{"compound": "alpha-quartz SiO₂", "system": "(0001) face, 9.1 Å thick film", "method": "PBE+D3(BJ)", "remark": "doubtful: it includes the strain energy of another functional's geometry", "surface energy [J m⁻²]": 2.39, "observed": "SiO2 (quartz, P3121): mean surface energy = 0.78 J/m² (powder)"}
{"compound": "Zr₂HfN₃", "space_group": "P3̄m1", "system": "(101̄0) face, 11.1 Å thick film", "method": "DFT (PBE)", "remark": "doubtful: it includes the strain energy of another functional's geometry", "surface energy [J m⁻²]": 2.41}
{"compound": "Ag₃PS₄", "space_group": "Pmn2₁", "system": "(100) face, 11.3 Å thick film", "method": "PBE+D3(BJ)", "remark": "doubtful: it includes the strain energy of another functional's geometry", "surface energy [J m⁻²]": 0.48}
{"compound": "chalcopyrite-type ZnGeP₂", "system": "(110) face, 3.9 Å thick film", "method": "PBE+D3", "remark": "doubtful: it includes the strain energy of another functional's geometry", "surface energy [J m⁻²]": 0.83}
{"compound": "InGaNAs", "space_group": "P3m1", "system": "(11-20) surface, 5.7 Å film", "method": "PET-OMAD-S (machine-learned potential)", "surface energy [J m⁻²]": 0.67}
{"compound": "AlBN₂", "space_group": "R3m", "system": "(112̄0) face, 4.3 Å thick film", "method": "DFT (PBEsol)", "surface energy [J m⁻²]": 1.81}
{"compound": "TiGeSi", "space_group": "Fdd2", "system": "(100) face, 3.7 Å thick film", "method": "DFT (PBEsol)", "surface energy [J m⁻²]": 1.86}
{"compound": "rutile VO2", "space_group": "P42/mnm", "system": "(100) surface, 9.2 Å film", "method": "vdW-DF-cx", "remark": "doubtful: it includes the strain energy of another functional's geometry", "surface energy [J m⁻²]": 0.98}
{"compound": "NiCoGe₂", "space_group": "Pmc2₁", "system": "(010) face, 6.0 Å thick film", "method": "PET-OMat-S (machine-learned potential)", "surface energy [J m⁻²]": 1.77}
{"compound": "ordered Zr₀.₅Ti₀.₅Cu", "space_group": "P4/mmm", "system": "(110) face, 8.9 Å thick film", "method": "DFT (PBEsol)", "remark": "doubtful: it includes the strain energy of another functional's geometry", "surface energy [J m⁻²]": 2.02}
{"compound": "CuCo", "space_group": "P3̄m1", "system": "(101̄0) face, 8.7 Å thick film", "method": "MACE-MPA-0 (machine-learned potential)", "surface energy [J m⁻²]": 1.78}
{"compound": "Bi₂Sn₂Ni₃", "space_group": "C2/m", "system": "(001) face, 15.7 Å thick film", "method": "r2SCAN meta-GGA", "surface energy [J m⁻²]": 0.66}
{"compound": "Sr₃As₄", "space_group": "Fdd2", "system": "(010) face, 4.4 Å thick film", "method": "DFT (PBEsol)", "surface energy [J m⁻²]": 0.55}
{"compound": "Rh₅Ru", "space_group": "C2/m", "system": "(100) face, 5.7 Å thick film", "method": "DFT (PBE)", "remark": "doubtful: it includes the strain energy of another functional's geometry", "surface energy [J m⁻²]": 2.26}
{"compound": "AgTe₂Se", "space_group": "I4/mmm", "system": "(100) face, 8.8 Å thick film", "method": "DFT (PBE)", "surface energy [J m⁻²]": 0.21}
{"compound": "Sn₂AuCoHf₂", "space_group": "R3m", "system": "(112̄0) face, 8.8 Å thick film", "method": "DFT-LDA", "remark": "doubtful: it includes the strain energy of another functional's geometry", "surface energy [J m⁻²]": 2.19}
{"compound": "BiSr₂Cs₅Sb₂", "space_group": "I4mm", "system": "(100) face, 6.0 Å thick film", "method": "PET-OMAD-S (machine-learned potential)", "remark": "doubtful: the cells may differ in a second way, such as a distortion that only some of them made, so their differences needn't come from the stated change", "surface energy [J m⁻²]": 0.20}
{"compound": "ordered W₀.₅Mo₀.₅", "space_group": "Cmmm", "system": "(010) face, 4.4 Å thick film", "method": "vdW-DF", "remark": "doubtful: it includes the strain energy of another functional's geometry", "surface energy [J m⁻²]": 2.84}
{"compound": "FeLaSi", "space_group": "P4/nmm", "system": "(101) face, 10.5 Å thick film", "method": "DFT (PBE)", "remark": "doubtful: it includes the strain energy of another functional's geometry", "surface energy [J m⁻²]": 1.33}
{"compound": "AgCu2Sn", "space_group": "Cmcm", "system": "(001) surface, 8.8 Å film", "method": "BLYP", "remark": "doubtful: it includes the strain energy of another functional's geometry", "surface energy [J m⁻²]": 0.30}
{"compound": "TiO₂(B)", "system": "(100) face, 11.5 Å thick film", "method": "Buckingham (force field)", "surface energy [J m⁻²]": 1.20, "observed": "TiO2 (rutile, P42/mnm): mean surface energy = 2.2 J/m² (calorimetry)"}
{"compound": "CoMnP", "space_group": "Pnma", "system": "(010) face, 3.4 Å thick film", "method": "MACE-MPA-0 (machine-learned potential)", "surface energy [J m⁻²]": 2.04}
{"compound": "CaHF", "space_group": "F4̄3m", "system": "(110) face, 11.6 Å thick film", "method": "r2SCAN meta-GGA", "remark": "doubtful: it includes the strain energy of another functional's geometry", "surface energy [J m⁻²]": 0.66}
{"compound": "NiCoHfSi₂", "space_group": "C2/m", "system": "(010) face, 7.4 Å thick film", "method": "MACE-MPA-0 (machine-learned potential)", "surface energy [J m⁻²]": 2.21}